First-principles data

When substitutional potassium on the boron site in zinc-blende BAs is calculated with DD-RSH-CAM (remark: not converged with the cell's size; unreliable, as a larger cell changes the relaxation energy greatly), the relaxation energy (hole capture at charge -1) is 0.21 eV and the mean phonon energy (hole capture at charge -1) is 40 meV.

When interstitial tantalum in beta-Si3N4 (total magnetic moment 2 μB for q = +3 and 3 μB for q = +2) is calculated with HSE06 (remark: such values missed their lab check), the relaxation energy (charge +3, from the geometry of charge +2) is 0.47 eV, the Huang Rhys factor (charge +3, from the geometry of charge +2) is 5.1, the effective phonon energy (charge +3, along the +3/+2 configuration coordinate) is 74 meV, the relaxation energy (charge +2, from the geometry of charge +3) is 0.47 eV, the Huang Rhys factor (charge +2, from the geometry of charge +3) is 5.1 and the effective phonon energy (charge +2, along the +3/+2 configuration coordinate) is 73 meV.

When substitutional carbon complexed with interstitial sodium in diamond cubic Si (total magnetic moment 0 μB for q = +1 and 1 μB for q = 0) is calculated with HISS (remark: one charge is never the lowest (negative U); the pair isn't bound at some charges; from an extrapolated curve; such values missed their lab check), the relaxation energy (charge 0, from the geometry of charge +1) is 0.64 eV.

When substitutional boron on the silicon site complexed with substitutional phosphorus on the silicon site in quartz (SiO2) [P3_221] (total magnetization (μB): 1 for q = -1, 0 for q = -2, metastable minimum for q = -2) is calculated with HSE06 (remark: one charge is never the lowest (negative U); the pair isn't bound at some charges; such values missed their lab check), the relaxation energy (charge -1, from the geometry of charge -2) is 2.27 eV, the Huang Rhys factor (charge -1, from the geometry of charge -2) is 48, the effective phonon energy (charge -1, along the -1/-2 configuration coordinate) is 43 meV, the relaxation energy (charge -2, from the geometry of charge -1) is 2.27 eV, the Huang Rhys factor (charge -2, from the geometry of charge -1) is 72 and the effective phonon energy (charge -2, along the -1/-2 configuration coordinate) is 28 meV.

We ran DD-r2SCAN on substitutional scandium on the hafnium site complexed with interstitial copper in monoclinic HfO2 [P2_1/c] (total magnetization (μB): 0 for q = 0, 1 for q = -1, metastable minimum for q = 0) (remark: one charge is never the lowest (negative U); from an extrapolated curve; such values missed their lab check) and found that its relaxation energy (charge -1, from the geometry of charge 0) is 1.11 eV and its Huang Rhys factor (charge -1, from the geometry of charge 0) is 32.

When substitutional gallium on the aluminum site complexed with a vacant nitrogen site in wurtzite AlN [P6_3mc] (total magnetic moment 0 μB for q = +1 and 1 μB for q = 0) is calculated with HSE06 (remark: such values missed their lab check), the relaxation energy (charge +1, from the geometry of charge 0) is 0.86 eV, the Huang Rhys factor (charge +1, from the geometry of charge 0) is 19, the effective phonon energy (charge +1, along the +1/0 configuration coordinate) is 38 meV, the relaxation energy (charge 0, from the geometry of charge +1) is 0.86 eV, the Huang Rhys factor (charge 0, from the geometry of charge +1) is 18 and the effective phonon energy (charge 0, along the +1/0 configuration coordinate) is 40 meV.

When substitutional technetium on the titanium site in antiferrodistortive TiSrO3 (total magnetic moment 3 μB for q = 0 and 2 μB for q = -1) is calculated with HSE06 (remark: depends on the cell's size; may include a distortion of the host itself; from an extrapolated curve; such values missed their lab check), the relaxation energy (charge -1, from the geometry of charge 0) is 0.59 eV and the Huang Rhys factor (charge -1, from the geometry of charge 0) is 13.

We ran HSE06 on substitutional rhenium on the tin site in tetragonal rutile SnO2 (total magnetic moment 0 μB for q = +3 and 1 μB for q = +2) (remark: such values missed their lab check) and found that its relaxation energy (charge +3, from the geometry of charge +2) is 0.88 eV, its Huang Rhys factor (charge +3, from the geometry of charge +2) is 22, its effective phonon energy (charge +3, along the +3/+2 configuration coordinate) is 32 meV, its relaxation energy (charge +2, from the geometry of charge +3) is 0.92 eV, its Huang Rhys factor (charge +2, from the geometry of charge +3) is 23 and its effective phonon energy (charge +2, along the +3/+2 configuration coordinate) is 33 meV.

When Li on Ga's site next to S on N's site in wurtzite GaN [P63mc] (net spin 2 μB at charge +1 and 1 μB at charge 0) is calculated with r²SCAN (remark: one charge would lose its carrier to a band; from an extrapolated curve; such values missed their lab check), the relaxation energy (charge +1, from the geometry of charge 0) is 0.27 eV and the Huang Rhys factor (charge +1, from the geometry of charge 0) is 6.7.

When substitutional molybdenum on the gallium site in beta-Ga2O3 (Ga site in a shell of 6 O, mean radius 2.00 Å, charge states +1 and 0 with net moments of 2 μB and 3 μB respectively) is calculated with r²SCAN (remark: such values missed their lab check), the relaxation energy (charge +1, from the geometry of charge 0) is 0.91 eV, the Huang Rhys factor (charge +1, from the geometry of charge 0) is 16, the effective phonon energy (charge +1, along the +1/0 configuration coordinate) is 51 meV, the relaxation energy (charge 0, from the geometry of charge +1) is 0.89 eV, the Huang Rhys factor (charge 0, from the geometry of charge +1) is 16 and the effective phonon energy (charge 0, along the +1/0 configuration coordinate) is 49 meV.

When interstitial aluminum in α-Al2O3 [R-3c] (total magnetization (μB): 0 for q = -1, 1 for q = -2, metastable minimum for q = -1) is calculated with r²SCAN (remark: a lower electronic state was found; such values missed their lab check), the relaxation energy (charge -1, from the geometry of charge -2) is 1.62 eV, the Huang Rhys factor (charge -1, from the geometry of charge -2) is 34, the effective phonon energy (charge -1, along the -1/-2 configuration coordinate) is 40 meV, the effective phonon energy (charge -2, along the -1/-2 configuration coordinate) is 52 meV and the emission width at 0 K (hole capture at charge -2) is 0.57 eV.

We ran r²SCAN on a vacancy of Si next to interstitial H in zinc-blende SiGe [F-43m] (an ordered alloy, net spin 2 μB at charge -1 and 1 μB at charge -2) (remark: the spin is unsure; such values missed their lab check) and found that its relaxation energy (charge -1, from the geometry of charge -2) is 0.12 eV, its Huang Rhys factor (charge -1, from the geometry of charge -2) is 8.7, its effective phonon energy (charge -1, along the -1/-2 configuration coordinate) is 14 meV, its relaxation energy (charge -2, from the geometry of charge -1) is 0.10 eV, its Huang Rhys factor (charge -2, from the geometry of charge -1) is 7.1 and its effective phonon energy (charge -2, along the -1/-2 configuration coordinate) is 14 meV.

We ran DD-r2SCAN on substitutional germanium complexed with substitutional magnesium in C [Fd-3m] (total magnetic moment 0 μB for q = 0 and 1 μB for q = -1) (remark: it has rearranged away from the named sites; such values missed their lab check) and found that its relaxation energy (charge 0, from the geometry of charge -1) is 1.50 eV, its Huang Rhys factor (charge 0, from the geometry of charge -1) is 20, its effective phonon energy (charge 0, along the 0/-1 configuration coordinate) is 75 meV, its relaxation energy (charge -1, from the geometry of charge 0) is 0.66 eV, its Huang Rhys factor (charge -1, from the geometry of charge 0) is 9.7 and its effective phonon energy (charge -1, along the 0/-1 configuration coordinate) is 68 meV.

We ran r²SCAN on Si on Ga's site next to a vacancy of In in InGaZnO4 [P2/m] (with its cations ordered, on the In site with 6 O neighbours at a mean 2.19 Å, net spin 2 μB at charge 0 and 1 μB at charge -1) (remark: one charge is never the lowest (negative U); the same atoms are lower as another defect; from an extrapolated curve; such values missed their lab check) and found that its relaxation energy (charge 0, from the geometry of charge -1) is 0.37 eV and its Huang Rhys factor (charge 0, from the geometry of charge -1) is 8.8.

We ran r²SCAN on substitutional aluminum on the yttrium site in bixbyite Y2O3 (Y site in a shell of 6 O, mean radius 2.28 Å, charge states 0 and -1 with net moments of 0 μB and 1 μB respectively) (remark: such values missed their lab check) and found that its relaxation energy (charge 0, from the geometry of charge -1) is 1.22 eV, its Huang Rhys factor (charge 0, from the geometry of charge -1) is 32, its effective phonon energy (charge 0, along the 0/-1 configuration coordinate) is 33 meV and its effective phonon energy (charge -1, along the 0/-1 configuration coordinate) is 32 meV.

We ran HSE06 on substitutional carbon on the oxygen site in rock-salt MgO (total magnetic moment 3 μB for q = +1 and 2 μB for q = 0) (remark: such values missed their lab check) and found that its relaxation energy (charge +1, from the geometry of charge 0) is 1.16 eV, its Huang Rhys factor (charge +1, from the geometry of charge 0) is 18, its effective phonon energy (charge +1, along the +1/0 configuration coordinate) is 56 meV, its relaxation energy (charge 0, from the geometry of charge +1) is 1.22 eV, its Huang Rhys factor (charge 0, from the geometry of charge +1) is 18 and its effective phonon energy (charge 0, along the +1/0 configuration coordinate) is 59 meV.